the gas-phase dissociative ionization e⁻ + SiH(NH2)3 → SiH(NH2)2⁺ + NH2 + 2 e⁻ | CCSD(T)//ωB97X-D3(BJ) (remark: not checked against measurements) | thermochemical reaction threshold ΔE(0 K): 10.59 eV
hydroxylated rutile SnO2(110), with 4.7 terminal OH and 4.7 bridging OH per nm², reaction O-H* + GaMe3 → O-GaMe2* + CH4 (first ligand exchange), 1.29 nm² cell | r2SCAN+rVV10 (remark: this method missed its lab check on barriers; a higher saddle may lie on the way; sensitive to the slab's thickness) | energy barrier measured from the adsorbed state: 0.44 eV | E$_{TS}$ relative to separated reactants: -0.43 eV | reverse activation energy from the adsorbed products: 1.86 eV | max(E$_{j}$ − E$_{i}$) over all states i and later states j of the reaction path, including the desorbed state: 0.44 eV